Simulation summary

According to DFT-r2SCAN, HfFe6Al6 in Immm has a net magnetic moment of 0.9 μB per atom.